[rev-vdW-DF2//r2SCAN+rVV10] rearranged model of OH-containing a-Al2O3 with HCl adsorbed at an areal density of 7.2 nm⁻², removal of one surface atom as AlCl3(g), 1.11 nm² surface cell (remark: not checked against measurements; a rebuilt layer, which a real surface needn't reach; an upper bound; one patch of a glass that a learned potential made): ΔE_removal at the most favorable site found, with any ligands drawn from the surface = 2.27 eV
[r2SCAN] low-density a-InGaZnO4 model with ρ = 5.24 g·cm⁻³, O atom (bonded to 3 In and 1 Zn; 3.68 Å from the defect) at an O vacancy (charge 0; the missing O was bonded to 1 In, 1 Ga and 1 Zn; nearest metals Ga at 1.5 Å, In at 1.9 Å, Zn at 3.0 Å, Zn at 3.4 Å and Zn at 3.7 Å) (remark: such values missed their lab check; a learned potential made the glass): ¹⁷O NMR quadrupolar coupling parameter C_Q = 3.67 MHz, EFG asymmetry parameter η = 0.34
[PBEsol at r2SCAN's lattice] HZO in Pc, No. 7, hydrogen in an interstitial position next to a scandium dopant on a hafnium site, polar orthorhombic phase, Hf and Zr in alternate (001) planes, charge 0, C1 symmetry, local vibrational mode: the 2nd highest of 3, a bend or wag of H across its bond to O: harmonic wavenumber ν̃ = 859 cm⁻¹
[CCSD(T) with measured sublimation enthalpies] the reaction RuOF4(g) + 1/3 Al(CH3)3(g) → Ru(s) + 1/3 AlF3(g) + CF2O(g) + H2(g) + HF(g): reaction enthalpy at 298 K = -5.66 eV
[PBEsol (partly with r2SCAN force constants) + T-matrix and Boltzmann transport] zinc blende GeSi, zinc dopant on a germanium site, modeled as ordered, q = -2 defects at 1E20/cm³, no phonon scattering by electrons or holes (remark: the same calculation in r2SCAN missed its lab check on dopants that give free carriers; the real, disordered material conducts heat much less well): ⟨τph-def⁻¹⟩ at 0.5 THz (IFC perturbation only) = 0.0084 ns⁻¹, ⟨τph-def⁻¹⟩ at 1 THz (IFC perturbation only) = 0.14 ns⁻¹, ⟨τph-def⁻¹⟩ at 1.5 THz (IFC perturbation only) = 0.89 ns⁻¹, ⟨τph-def⁻¹⟩ at 2 THz (IFC perturbation only) = 11 ns⁻¹, ⟨τph-def⁻¹⟩ at 3 THz (IFC perturbation only) = 45 ns⁻¹, ⟨τph-def⁻¹⟩ at 4 THz (IFC perturbation only) = 42 ns⁻¹
[one-shot HSE06 on r2SCAN+rVV10 orbitals and geometries] free-standing (001) slab of monoclinic (P21/c) HfO2 with 8 cation layers, 2 H2O adsorbed on each surface per 26 Å² cell (remark: not checked against measurements; sensitive to the arrangement of H; the k-mesh can miss a band edge): electron affinity E_vac − EC (bulk EC, avg. of both faces) = 1.27 eV
[PBEsol on r2SCAN+rVV10 geometries] NaTaO3 perovskite, epitaxial (001) film, in-plane biaxial strain of -2%, orthorhombic Pnma, pseudocubic cell with a ≤ b (remark: not checked against measurements): a-axis Born effective charge averaged over the O atoms = -3.10 e, mean Born charge of oxygen in the b direction = -3.10 e, average dynamical effective charge of oxygen in the c direction = -3.11 e
[rev-vdW-DF2] HF on the (111) surface of rhodium precovered with 11.9 oxygen atoms per nm², surface cell area 1.01 nm² (remark: this method missed its lab check on clean surfaces): adsorption energy, with more negative values meaning stronger binding = -0.18 eV, ΔΔE_ads vs. clean surface (positive = weaker binding) = 0.01 eV
[r2SCAN] amorphous In2O3, In atom (bonded to 6 O; 2.67 Å from the defect) at interstitial H (charge +1; as a hydroxyl; nearest metals In at 2.5 Å, In at 2.6 Å, In at 2.7 Å, In at 2.8 Å and In at 3.0 Å) (remark: not checked against measurements; a learned potential made the glass; without the cell's charged background, about 0.2 eV higher per unit of positive charge; with the core hole its sign may differ): In 1s binding energy shift in the initial-state approximation, relative to the In mean in the pristine film = -0.21 eV, initial-state In 1s core-level shift (CLS) from the same atom's binding energy in the pristine structure = 0.20 eV
[transition-state theory on ωB97M-V//r2SCAN+rVV10] NH2/NH-terminated amorphous Si3N4 (4.3 NH2/nm², 4.3 NH/nm²), reaction [C2H3O2]* + Hf(NO3)4 → NO3* + [C2H3O2]Hf(NO3)3 at a full inhibitor layer of acetic acid (bound by AcOH + NH2* → C2H3O2* + NH3; 4.3 per nm²), less one molecule per cell,, 1.16 nm² surface unit cell, gas-phase pressure of 10 Pa (remark: not checked against measurements; from a constrained structure, not a true saddle; its edge-sharing tetrahedra may be unusually reactive; one patch of a glass that a learned potential made; the slab has a lower form; with estimated vibrations): decadic logarithm of the rate coefficient in s⁻¹ for reaction out of the adsorbed state at 250 °C = -9.6
[RPBE] titanium monosilicide in Pnma, No. 62, germanium dopant on a titanium site (remark: not checked against measurements): relative formation energy of Ge (most stable site = 0) under extreme Ti-rich conditions, at which a native defect forms at no energy cost = 6.10 eV, relative formation energy of Ge (most stable site = 0) under extreme Si-rich conditions, at which a native defect forms at no energy cost = 0.00 eV, formation energy above that of the most favorable Ge site, for chemical potentials at the middle of their allowed range = 2.90 eV
[r2SCAN-D4//ωB97X-D3(BJ)] the gas-phase dissociation C2F5COF → C2F5 + FCO, parent molecule: pentafluoropropionyl fluoride (remark: not checked against measurements): bond dissociation energy D_0 = 3.42 eV
[harmonic transition-state theory on rev-vdW-DF2] TiF2* → TiF* + F* on N/Ti-terminated TiN(100) (remark: this method missed its lab check on barriers): log10 k_fwd (s⁻¹) at 200 °C = -3.1, log10 k_fwd (s⁻¹) at 300 °C = -0.2, log10 k_fwd (s⁻¹) at 400 °C = 1.9, 300 °C reverse rate constant per site at unit coverages, log10(k/s⁻¹) = 12.4
[r2SCAN] YMgTl in P-62m, No. 189, structure optimized with r2SCAN: ⟨vF⟩ = 4.74 ×10⁵ m/s
[HSE06 at r2SCAN's lattice] baddeleyite (zirconia), hydrogen in an interstitial position next to a hafnium dopant on a zirconium site, charge -1, C1 symmetry, local vibrational mode: the highest of 3: harmonic wavenumber ν̃ = 1430 cm⁻¹
[HISS] a Si vacancy near the interface of SiO2 on 4H-SiC(11-20), 5.3 Å into the 4H-SiC from interface 2, at a site bonded to 4 C, Fermi level at the VBM of 4H-SiC, against Si (remark: one site in one model; the defect moves or rebonds away from this site; not checked against measurements): defect formation energy in charge state +2 = 4.26 eV, defect formation energy in charge state +1 = 5.68 eV, defect formation energy in charge state 0 = 7.97 eV